Relaxed structures from a DFT study of NO on Se's site in free-standing monolayer InSe

They can include metastable forms and reference structures, such as a clean host or a free molecule. Learned potentials proposed many of the starting structures, and made any amorphous part.

A slab (In72NOSe71, charge +2, net moment 1 μB), relaxed in rev-vdW-DF2:
145
Lattice="24.2958 0 0 -12.1479 21.0408 0 0 0 21" pbc="T T F"
Se 0.083 2.422 7.248
Se 19.906 2.276 7.311
Se 2.105 6.028 7.505
Se -2.102 6.12 7.485
Se 18.131 5.894 7.746
Se -0.011 9.472 7.706
Se 16.113 2.34 7.848
Se 6.106 5.852 7.801
Se 4.099 9.436 7.806
Se -4.12 9.465 7.791
Se 6.018 19.86 7.808
Se 4.081 2.203 7.937
Se 8.102 2.301 7.921
Se 12.107 2.336 7.888
Se 10.12 5.85 7.892
Se 14.124 5.868 7.863
Se 8.127 9.397 7.897
Se 12.143 9.404 7.937
Se 16.15 9.422 7.898
Se -2.072 12.94 7.886
Se 2.03 12.928 7.856
Se 6.133 12.947 7.925
Se -0.042 16.399 7.926
Se 4.063 16.401 7.911
Se 1.965 19.872 7.878
In 22.074 3.586 7.961
Se -6.147 12.968 7.992
Se 10.163 12.952 8.003
Se -4.136 16.424 8.038
Se 8.205 16.502 7.99
Se -2.092 19.863 7.95
Se 14.153 12.96 8.052
Se 12.214 16.531 8.142
Se -8.223 16.533 8.208
Se -6.233 19.861 8.206
Se 10.279 20.175 8.295
In 1.982 3.686 8.68
In 0.034 7.078 8.847
In 20.101 0.187 9.022
In 18.206 3.531 8.986
In 4.068 7.07 9.025
In 20.163 7.087 8.976
In 6.097 3.549 9.125
In 16.147 7.051 9.129
In -2.044 10.557 9.075
In 2.027 10.56 9.07
In 4.01 21.036 9.128
In 12.115 0.009 9.194
In 10.12 3.522 9.2
In 14.124 3.532 9.161
In 8.102 7.04 9.155
In 12.13 7.042 9.19
In 6.099 10.579 9.166
In 10.126 10.567 9.231
In 18.18 10.575 9.187
In -0.009 14.046 9.176
In 4.056 14.059 9.182
In 2.013 17.549 9.188
In 6.082 17.585 9.198
In 8.089 0.009 9.279
In 14.153 10.564 9.251
In -4.068 14.052 9.266
In 8.126 14.131 9.258
In -2.043 17.543 9.27
In -8.131 14.096 9.371
In 12.136 14.114 9.358
In 10.155 17.682 9.39
In -0.571 1.193 9.482
In -6.096 17.511 9.468
In 4.044 0.117 9.574
In 14.098 17.446 9.746
Se -10.658 20.233 9.663
O 22.149 2.664 9.857
In 1.802 3.292 11.464
N 0.043 1.892 11.556
In 0.044 6.933 11.643
In 20.18 0.033 11.833
In 18.338 3.47 11.813
In 3.992 6.907 11.836
In 20.269 6.895 11.769
In 22.482 3.078 11.884
In 6.062 3.526 11.935
In 16.201 6.988 11.936
In -2.004 10.448 11.88
In 2.017 10.467 11.877
In 4.081 21.015 11.938
In 12.188 -0.001 12.003
In 10.127 3.51 12.009
In 14.189 3.508 11.965
In 8.082 7.004 11.966
In 12.146 7.005 12.002
In 18.258 10.441 11.993
In 6.053 10.48 11.973
In 10.114 10.508 12.04
In 0.016 13.987 11.985
In 4.047 14.001 11.989
In 2.043 17.524 11.998
In 6.089 17.527 12.007
In 14.181 10.494 12.059
In -4.01 13.963 12.072
In 8.094 14.033 12.071
In -1.986 17.508 12.078
In -3.954 21.029 12.09
In -8.055 13.963 12.184
In 12.148 14.017 12.177
In 10.172 17.473 12.174
In -6.011 17.424 12.272
In -11.774 20.931 12.274
In -7.932 20.96 12.415
In 14.236 17.369 12.539
Se -1.909 5.554 12.818
Se 1.911 5.572 12.939
Se 3.826 2.444 13.051
Se 16.302 2.351 13.146
Se 18.283 5.783 13.128
Se 0.009 9.172 13.083
Se 10.207 19.993 13.115
Se 20.349 2.301 13.213
Se 6.008 5.84 13.217
Se -3.972 9.179 13.157
Se 3.994 9.23 13.163
Se 2.03 12.768 13.235
Se 12.169 2.342 13.282
Se 8.049 2.364 13.291
Se 10.1 5.847 13.281
Se 14.195 5.834 13.263
Se 8.066 9.319 13.281
Se 12.139 9.326 13.319
Se 16.231 9.289 13.286
Se -1.969 12.734 13.264
Se 6.05 12.812 13.286
Se 0.052 16.314 13.306
Se 4.063 16.344 13.279
Se 2.074 19.875 13.274
Se 6.125 19.885 13.257
Se -6.001 12.738 13.365
Se 10.089 12.823 13.373
Se 14.18 12.802 13.416
Se -3.933 16.27 13.439
Se 8.074 16.376 13.383
Se -1.941 19.86 13.361
Se -5.873 19.807 13.527
Se 12.077 16.289 13.632
Se -7.96 16.22 13.658
Se -9.949 19.81 13.752

A slab (In72NOSe71, charge +1), relaxed in r2SCAN+rVV10:
145
Lattice="24.0428 0 0 -12.0214 20.8217 0 0 0 21" pbc="T T F"
Se 0.113 2.424 7.311
Se 19.704 2.262 7.357
Se 2.095 5.937 7.569
Se -2.069 6.035 7.561
Se -0.004 9.366 7.746
Se 17.945 5.835 7.785
Se -4.071 9.368 7.826
Se 5.947 19.655 7.837
Se 4.059 2.153 7.906
Se 11.975 2.314 7.935
Se 15.944 2.318 7.897
Se 6.039 5.766 7.878
Se 10.011 5.783 7.945
Se 13.976 5.807 7.906
Se 4.058 9.33 7.856
Se 8.04 9.29 7.94
Se 15.984 9.323 7.936
Se -2.044 12.803 7.918
Se 2.01 12.789 7.888
Se 4.017 16.225 7.94
Se 1.94 19.664 7.914
Se 8 2.272 7.995
In 21.864 3.524 8.028
Se 12.016 9.303 7.973
Se -6.079 12.834 8.022
Se 6.066 12.805 7.955
Se 10.055 12.811 8.031
Se -0.038 16.225 7.957
Se 8.108 16.323 8.005
Se -2.078 19.664 8.007
Se 14.009 12.827 8.083
Se -4.097 16.257 8.091
Se 12.084 16.358 8.146
Se -6.162 19.655 8.133
Se -8.129 16.372 8.238
Se 10.139 19.966 8.305
In 2.029 3.614 8.764
In 0.057 6.995 8.883
In 19.883 0.191 9.049
In 18.023 3.496 9.013
In 19.957 7.016 9.004
In 4.023 6.987 9.069
In -2.013 10.446 9.098
In 2.008 10.449 9.099
In 11.986 0.009 9.223
In 5.985 3.471 9.188
In 9.999 3.475 9.239
In 13.972 3.495 9.192
In 8.01 6.958 9.194
In 12.001 6.967 9.22
In 15.981 6.977 9.153
In -6.046 10.468 9.205
In 6.036 10.468 9.194
In -0.004 13.899 9.198
In 4.013 13.909 9.203
In 1.992 17.363 9.209
In 6.016 17.402 9.208
In 3.967 20.809 9.152
In 10.018 10.455 9.252
In 14.005 10.458 9.269
In -4.021 13.906 9.285
In 8.038 13.983 9.269
In -2.016 17.36 9.291
In -4.068 20.803 9.311
In -8.041 13.966 9.381
In 12.008 13.979 9.362
In 10.045 17.506 9.371
In -0.523 1.142 9.491
In -6.036 17.393 9.48
In 4.091 0.129 9.609
In 13.941 17.3 9.729
Se -10.513 20.036 9.65
O 21.933 2.583 9.883
In 1.854 3.223 11.515
N 0.08 1.859 11.564
In 0.06 6.859 11.655
In 19.98 0.028 11.832
In 18.164 3.431 11.817
In 20.064 6.82 11.77
In 22.288 3.006 11.882
In 3.947 6.829 11.857
In 16.036 6.913 11.938
In -1.975 10.343 11.88
In 1.998 10.361 11.884
In 4.047 20.789 11.938
In 12.065 -0.001 12.007
In 5.927 3.454 11.98
In 10.004 3.463 12.025
In 14.04 3.47 11.971
In 7.992 6.926 11.98
In 12.018 6.932 12.007
In -5.967 10.333 11.988
In 5.992 10.375 11.978
In 10.008 10.4 12.037
In 0.021 13.842 11.984
In 4.007 13.855 11.986
In 2.026 17.34 11.996
In 6.031 17.343 11.995
In 14.035 10.39 12.053
In -3.964 13.823 12.066
In 8.011 13.891 12.058
In -1.957 17.328 12.075
In 10.076 17.293 12.133
In -3.956 20.786 12.105
In -7.959 13.833 12.169
In 12.024 13.885 12.158
In -11.577 20.691 12.229
In -5.95 17.323 12.27
In -7.765 20.79 12.364
In 14.106 17.203 12.495
Se -1.886 5.474 12.774
Se 1.894 5.516 12.945
Se 10.142 19.789 13.046
Se 16.14 2.325 13.127
Se 18.097 5.723 13.116
Se -3.925 9.083 13.141
Se 0.009 9.082 13.078
Se 20.152 2.275 13.195
Se 3.777 2.413 13.201
Se 5.949 5.776 13.214
Se 3.956 9.142 13.157
Se 2.013 12.639 13.227
Se 6.07 19.672 13.243
Se 7.951 2.33 13.281
Se 12.043 2.318 13.275
Se 9.998 5.785 13.276
Se 14.051 5.775 13.253
Se 7.987 9.227 13.273
Se 12.017 9.234 13.305
Se 16.065 9.196 13.265
Se -5.935 12.606 13.342
Se -1.946 12.606 13.25
Se 5.993 12.686 13.273
Se 9.99 12.698 13.347
Se 0.058 16.142 13.294
Se 4.029 16.174 13.262
Se 8.003 16.212 13.349
Se -1.918 19.656 13.337
Se 2.06 19.665 13.262
Se 14.038 12.681 13.383
Se -3.902 16.112 13.398
Se -7.866 16.064 13.614
Se 11.962 16.135 13.585
Se -5.803 19.614 13.611
Se -9.779 19.603 13.689

A slab (In72NOSe71, charge +1), relaxed in rev-vdW-DF2:
145
Lattice="24.2958 0 0 -12.1479 21.0408 0 0 0 21" pbc="T T F"
Se 19.91 2.287 7.325
Se 0.109 2.448 7.268
Se 2.116 6.003 7.547
Se -2.094 6.108 7.523
Se -0.005 9.465 7.728
Se 18.132 5.896 7.766
Se 4.101 9.429 7.832
Se -4.114 9.464 7.812
Se 6.009 19.862 7.815
Se 4.1 2.17 7.889
Se 12.1 2.337 7.917
Se 16.112 2.341 7.87
Se 6.103 5.826 7.855
Se 10.118 5.842 7.924
Se 14.124 5.867 7.887
Se 8.125 9.387 7.919
Se 16.152 9.421 7.918
Se -2.067 12.937 7.901
Se 2.03 12.923 7.869
Se 6.13 12.94 7.934
Se -0.04 16.395 7.94
Se 4.058 16.396 7.918
Se 1.959 19.87 7.895
Se 8.084 2.295 7.974
In 22.093 3.569 7.997
Se 12.144 9.399 7.955
Se 10.162 12.944 8.011
Se -6.142 12.966 8.008
Se 8.195 16.494 7.987
Se -2.102 19.87 7.99
Se 14.158 12.959 8.067
Se -4.142 16.427 8.075
Se 12.214 16.526 8.135
Se -6.234 19.861 8.125
Se -8.214 16.541 8.228
Se 10.254 20.176 8.264
In 2.044 3.65 8.742
In 0.051 7.068 8.876
In 20.103 0.187 9.028
In 18.211 3.529 9.002
In 20.169 7.085 8.998
In 4.068 7.063 9.06
In 16.148 7.05 9.15
In -2.035 10.557 9.096
In 2.03 10.558 9.093
In 4.008 21.03 9.143
In 12.11 0.007 9.219
In 6.048 3.506 9.18
In 10.103 3.51 9.234
In 14.121 3.529 9.185
In 8.096 7.03 9.186
In 12.127 7.038 9.215
In 6.1 10.578 9.187
In 10.123 10.563 9.247
In 18.185 10.576 9.204
In -0.005 14.045 9.195
In 4.056 14.056 9.197
In 2.013 17.546 9.205
In 6.079 17.584 9.2
In 14.152 10.566 9.268
In -4.064 14.052 9.285
In 8.124 14.129 9.263
In -2.04 17.542 9.29
In -4.114 21.023 9.308
In -8.126 14.109 9.381
In 12.134 14.119 9.36
In 10.153 17.696 9.366
In -0.533 1.16 9.471
In -6.101 17.574 9.481
In 4.119 0.126 9.618
In 14.088 17.476 9.739
Se -10.639 20.242 9.652
O 22.156 2.612 9.869
In 1.873 3.253 11.517
N 0.078 1.88 11.557
In 0.057 6.926 11.671
In 20.199 0.025 11.835
In 18.355 3.462 11.829
In 20.283 6.885 11.787
In 22.523 3.044 11.888
In 3.991 6.903 11.869
In -1.996 10.451 11.899
In 2.02 10.469 11.9
In 5.994 3.49 11.994
In 10.11 3.5 12.042
In 14.191 3.504 11.987
In 8.079 6.999 11.994
In 12.145 7.003 12.025
In 16.206 6.985 11.956
In -6.03 10.44 12.009
In 6.056 10.484 11.993
In 0.021 13.987 12.003
In 4.05 14.002 12.002
In 2.048 17.522 12.013
In 6.092 17.527 12.008
In 0.042 21.038 12.025
In 4.089 21.01 11.951
In 10.115 10.508 12.055
In 14.183 10.497 12.074
In -4.006 13.969 12.088
In 8.097 14.036 12.074
In -1.979 17.51 12.096
In -3.999 21.008 12.124
In -8.045 13.976 12.192
In 12.152 14.026 12.179
In 10.18 17.484 12.151
In -11.715 20.908 12.236
In -6.011 17.504 12.293
In -7.858 21.013 12.395
In -10.042 17.394 12.53
Se -1.901 5.531 12.82
Se 1.917 5.572 12.965
Se 18.29 5.778 13.143
Se 0.011 9.176 13.106
Se 10.241 19.996 13.093
Se 16.311 2.348 13.16
Se 20.369 2.294 13.217
Se 3.816 2.448 13.229
Se 6.013 5.837 13.241
Se -3.965 9.175 13.172
Se 3.999 9.238 13.187
Se 12.172 2.342 13.306
Se 8.037 2.357 13.315
Se 10.103 5.846 13.307
Se 14.2 5.834 13.284
Se 8.071 9.323 13.303
Se 12.143 9.329 13.338
Se 16.235 9.29 13.3
Se -1.966 12.738 13.285
Se 2.035 12.772 13.258
Se 6.057 12.819 13.303
Se 0.059 16.313 13.327
Se 4.072 16.345 13.293
Se 2.083 19.872 13.292
Se 6.137 19.882 13.264
Se -5.998 12.737 13.379
Se 10.095 12.83 13.38
Se 14.185 12.811 13.42
Se -3.943 16.282 13.436
Se 8.086 16.383 13.376
Se -1.941 19.864 13.37
Se 12.084 16.303 13.615
Se -5.867 19.823 13.645
Se -7.949 16.232 13.651
Se -9.896 19.821 13.732

A slab (In72NOSe71, net moment 1 μB), relaxed in rev-vdW-DF2:
145
Lattice="24.2958 0 0 -12.1479 21.0408 0 0 0 21" pbc="T T F"
Se 20.111 2.242 7.582
Se -2.009 6.008 7.585
Se 0.037 2.317 7.744
Se 4.042 2.348 7.886
Se 8.096 2.343 7.889
Se 12.148 2.342 7.9
Se 16.198 2.341 7.895
Se 10.134 5.844 7.906
Se 14.187 5.841 7.896
Se 18.26 5.823 7.917
Se 2.023 5.878 7.856
Se 6.083 5.853 7.875
Se -4.051 9.348 7.896
Se 12.158 9.346 7.908
Se 16.207 9.34 7.896
Se 0.005 9.375 7.876
Se 4.059 9.359 7.876
Se 8.108 9.351 7.901
Se 14.178 12.849 7.906
Se -6.077 12.856 7.9
Se -2.028 12.873 7.874
Se 2.025 12.867 7.877
Se 6.078 12.856 7.897
Se 10.128 12.85 7.901
Se -8.105 16.365 7.889
Se -4.055 16.368 7.887
Se -0.005 16.368 7.887
Se 4.042 16.361 7.877
Se 8.097 16.353 7.876
Se 12.145 16.354 7.875
Se -10.135 19.873 7.886
Se -6.07 19.87 7.856
Se -2.03 19.876 7.887
Se 2.01 19.868 7.874
Se 6.056 19.856 7.875
Se 10.094 19.857 7.856
In 22.165 3.566 8.58
In 24.252 0.016 9.114
In 20.224 0.051 9.112
In 1.989 3.537 9.115
In -0.054 7.007 9.113
In -8.088 21.035 9.148
In 8.09 0 9.169
In 12.146 -0.001 9.178
In 16.182 -0.002 9.163
In 6.074 3.52 9.169
In 10.124 3.503 9.19
In 14.184 3.504 9.189
In 18.305 3.452 9.152
In -3.961 6.968 9.153
In 4.056 7.024 9.16
In 8.104 7.012 9.185
In 12.167 7.006 9.194
In 16.223 6.998 9.183
In -6.066 10.511 9.189
In -2.03 10.534 9.163
In 2.031 10.529 9.163
In 6.078 10.519 9.184
In 10.133 10.515 9.194
In 14.189 10.508 9.194
In -8.095 14.028 9.19
In -4.049 14.029 9.178
In -0.003 14.028 9.172
In 4.046 14.029 9.175
In 8.103 14.025 9.184
In 12.152 14.023 9.184
In -6.078 17.541 9.169
In -2.029 17.537 9.176
In 2.022 17.537 9.172
In 6.069 17.525 9.163
In 10.118 17.523 9.159
In 14.161 17.527 9.169
O 21.59 3.892 10.483
In 4.048 0.001 11.948
In 20.241 0.057 11.933
In -0.052 6.99 11.934
In 8.083 0.003 11.977
In 12.149 0.001 11.985
In 16.195 0.004 11.967
In -0.039 0.263 11.952
In 1.777 3.408 11.953
In 18.378 3.45 11.956
In 6.018 3.515 11.972
In 10.112 3.501 11.998
In 14.206 3.5 11.994
In -3.922 6.907 11.956
In 4.029 6.977 11.963
In 8.096 7.006 11.993
In 12.169 7.002 12.002
In 16.236 6.991 11.987
In -6.052 10.494 11.994
In -2.028 10.52 11.967
In 2.03 10.518 11.965
In 6.069 10.507 11.992
In 10.131 10.516 12
In 14.193 10.508 12.002
In -8.099 14.04 11.998
In -4.049 14.026 11.985
In -0.003 14.023 11.98
In 4.048 14.028 11.981
In 8.108 14.039 11.992
In 12.153 14.034 11.993
In -6.084 17.546 11.977
In -2.031 17.538 11.983
In 2.027 17.539 11.98
In 6.079 17.532 11.965
In 10.145 17.571 11.963
In 14.137 17.578 11.972
In -1.887 3.426 12.287
N -0.028 2.353 12.412
Se 16.264 2.341 13.236
Se 3.922 2.352 13.184
Se 1.966 5.774 13.185
Se 18.293 5.803 13.213
Se -4.019 9.292 13.236
Se 0.006 9.33 13.225
Se 6.095 19.878 13.225
Se -10.199 19.974 13.183
Se 10.155 19.958 13.184
Se 8.05 2.342 13.262
Se 12.155 2.339 13.273
Se 6.054 5.84 13.274
Se 10.125 5.841 13.281
Se 14.202 5.837 13.286
Se 4.033 9.317 13.26
Se 8.098 9.345 13.282
Se 12.158 9.346 13.287
Se 16.218 9.329 13.286
Se -6.071 12.852 13.272
Se -2.024 12.854 13.272
Se 2.025 12.851 13.266
Se 6.076 12.858 13.268
Se 10.128 12.862 13.281
Se 14.176 12.859 13.281
Se -8.127 16.405 13.262
Se -4.063 16.372 13.267
Se -0.001 16.366 13.265
Se 4.056 16.369 13.266
Se 8.121 16.396 13.259
Se 12.142 16.385 13.274
Se -6.097 19.885 13.271
Se -2.037 19.88 13.267
Se 2.029 19.874 13.272
Se 20.287 2.262 13.418
Se -1.939 5.846 13.416

A slab (In72NOSe71, charge -1), relaxed in rev-vdW-DF2:
145
Lattice="24.2958 0 0 -12.1479 21.0408 0 0 0 21" pbc="T T F"
Se 20.138 2.249 7.59
Se -2.001 5.984 7.589
Se 0.04 2.315 7.744
Se 4.037 2.342 7.802
Se 6.073 5.844 7.845
Se 2.021 5.855 7.809
Se 4.058 9.352 7.84
Se -2.026 12.865 7.836
Se 2.026 12.863 7.837
Se -8.106 16.367 7.848
Se -4.053 16.366 7.843
Se -0.003 16.367 7.847
Se 4.046 16.361 7.837
Se 8.102 16.357 7.839
Se 12.148 16.366 7.843
Se -10.133 19.881 7.802
Se -6.076 19.874 7.826
Se -2.027 19.875 7.843
Se 2.018 19.87 7.836
Se 10.113 19.871 7.806
Se 8.093 2.344 7.85
Se 12.15 2.342 7.858
Se 16.208 2.343 7.863
Se 10.132 5.844 7.862
Se 14.19 5.841 7.856
Se 18.267 5.819 7.885
Se -4.048 9.339 7.863
Se 8.106 9.348 7.858
Se 12.157 9.346 7.864
Se 16.209 9.338 7.855
Se 0.006 9.356 7.853
Se -6.076 12.854 7.856
Se 6.08 12.855 7.854
Se 10.13 12.853 7.856
Se 14.178 12.851 7.86
Se 6.072 19.864 7.851
In 22.204 3.546 8.636
In 4.029 0.012 9.103
In 8.086 0 9.126
In 12.148 -0.001 9.134
In 16.195 -0.001 9.129
In 20.263 0.042 9.098
In 6.038 3.494 9.124
In 10.118 3.5 9.146
In 14.189 3.5 9.148
In 18.32 3.45 9.131
In -3.95 6.957 9.131
In -0.029 6.978 9.1
In 4.027 7.003 9.121
In 8.093 7.004 9.141
In 12.165 7.003 9.149
In 16.231 6.994 9.143
In -6.06 10.51 9.147
In -2.025 10.523 9.129
In 2.031 10.521 9.126
In 6.074 10.514 9.141
In 10.13 10.517 9.147
In 14.19 10.511 9.147
In -8.095 14.035 9.143
In -4.048 14.028 9.133
In -0.002 14.024 9.129
In 4.048 14.028 9.131
In 8.104 14.031 9.14
In 12.154 14.037 9.139
In -6.08 17.545 9.125
In -2.03 17.537 9.131
In 2.026 17.537 9.129
In 6.076 17.529 9.124
In -10.13 17.572 9.122
In 10.122 17.559 9.118
In 24.281 0.004 9.153
In 2.015 3.518 9.154
O 21.597 3.9 10.526
In 4.013 0.021 11.913
In 8.076 0.004 11.932
In 12.147 0 11.941
In 16.202 0.006 11.932
In 20.268 0.058 11.925
In 18.403 3.445 11.931
In 5.972 3.491 11.933
In -3.905 6.887 11.931
In -0.041 6.966 11.927
In 3.996 6.956 11.927
In 8.083 6.998 11.947
In 16.243 6.987 11.946
In -2.027 10.513 11.932
In 2.029 10.513 11.928
In 6.064 10.503 11.947
In -8.101 14.05 11.949
In -4.05 14.028 11.94
In -0.003 14.021 11.937
In 4.049 14.028 11.937
In 8.109 14.045 11.946
In 12.154 14.048 11.945
In -2.034 17.539 11.938
In 2.029 17.539 11.937
In 6.082 17.534 11.926
In -10.16 17.63 11.93
In -6.089 17.552 11.931
In 10.147 17.61 11.925
In -0.039 0.338 11.956
In 1.713 3.371 11.957
In 10.102 3.498 11.952
In 14.207 3.497 11.952
In 12.165 7 11.956
In -6.048 10.495 11.951
In 10.128 10.518 11.953
In 14.193 10.512 11.954
In -1.831 3.395 12.32
N -0.029 2.354 12.61
Se 3.921 2.346 13.189
Se 8.045 2.345 13.21
Se 12.15 2.339 13.226
Se 16.259 2.345 13.197
Se 1.97 5.772 13.188
Se 6.048 5.832 13.22
Se 10.122 5.841 13.234
Se 14.199 5.839 13.239
Se 18.29 5.806 13.182
Se -4.025 9.294 13.196
Se 0.007 9.336 13.189
Se 4.036 9.315 13.215
Se 8.098 9.343 13.234
Se 12.157 9.347 13.237
Se 16.216 9.332 13.238
Se -6.074 12.856 13.225
Se -2.026 12.856 13.228
Se 2.026 12.854 13.223
Se 6.077 12.857 13.221
Se 10.131 12.864 13.233
Se 14.175 12.862 13.232
Se -8.132 16.408 13.208
Se -4.063 16.372 13.221
Se -0.003 16.366 13.218
Se 4.054 16.366 13.223
Se 8.124 16.395 13.212
Se 12.146 16.394 13.218
Se -6.102 19.887 13.213
Se -2.038 19.88 13.222
Se 2.026 19.874 13.228
Se 6.091 19.873 13.189
Se -10.195 19.978 13.187
Se 10.159 19.955 13.187
Se 20.269 2.26 13.409
Se -1.947 5.863 13.411
